Simulation summary

According to DFT-r2SCAN, K5LiGe2O7 in P2_1/c has a calculated band gap of 3.96 eV.
At the DFT-HSE06 level, perovskite KUO3 shows a calculated band gap of 3.76 eV.